First-principles data

- O₂ molecule at an interstitial site in amorphous InGaZnO with an In:Ga:Zn ratio of 2:1:3, relative to O₂ in the gas phase, Fermi level at the CBM, averaged over positions next to voids: HISS (remark: a learned potential made the glass; not checked against measurements, and a related check on crystals missed; without dispersion) E^f (q = 0) 1.63 eV, E^f (q = -1) 0.40 eV, E^f (q = -2) -0.69 eV
- TiNF adsorbed on N/Ti-terminated TiN(100): r2SCAN+rVV10//rev-vdW-DF2 (remark: the same calculation in rev-vdW-DF2 missed its lab check) ΔE_form (ref. Ti(s), HF(g), NH₃(g), H₂(g)) -1.82 eV
- cyclo[C(CH2CH3)CH2CH2CHCH] adsorbed on Ru/Si-terminated CsCl-type RuSi(110): optB88-vdW//rev-vdW-DF2 (remark: the same calculation in rev-vdW-DF2 missed its lab check) ΔE_form (ref. CH₄(g) and H₂(g)) 5.49 eV
- SiH₃(ads) on Si-precovered Ru(0001) with an Si areal density of 11.8 × 10^14 cm⁻², in-plane cell area 1.02 nm²: RPBE//rev-vdW-DF2 (remark: the same calculation in rev-vdW-DF2 missed its lab check on clean surfaces; the surface itself rearranges; the layer rearranges into a lower form than its reference) ΔE_form (ref. SiH₄(g) and H₂(g)) -0.62 eV, shift in adsorption energy vs. the clean surface (positive if weaker) 1.33 eV